We ran r²SCAN on HSE06 geometries on tantalum incorporated on the zirconium sublattice complexed with carbon incorporated on the oxygen sublattice in m-ZrO2 (charge 0, spin 1/2, on the O site with 4 Zr at a mean 2.21 Å, about C1 symmetry, nucleus: Zr with 6 O at 2.04 to 2.31 Å and 1 C at 2.25 Å, 2.25 Å from the atom with the most spin) (remark: not checked against measurements; this charge is never the stable one) and found that its ⁹¹Zr nuclear quadrupole coupling constant (NQCC) is -25.0 MHz.